Task: estimate the ωB97M-V//r2SCAN+rVV10 result for the reaction O-H* + O-Mn(C5H5)* → (O)2Mn* + CpH (later ligand exchange; following O-H* + MnCp2 → O-Mn(C5H5)* + CpH; the grafted Mn is bonded to one O and one OH of the surface) on amorphous SiO2 with 4.1 OH per nm² (1.45 nm² cell) (remark: r2SCAN+rVV10 missed its lab check on barriers; one patch of a glass that a learned potential made).
Answer: ΔE‡ 0.82 eV, E$_{a}$,rev (from adsorbed products) 0.71 eV and energetic span of the reaction path, desorption included (largest rise from any state to a later one) 1.40 eV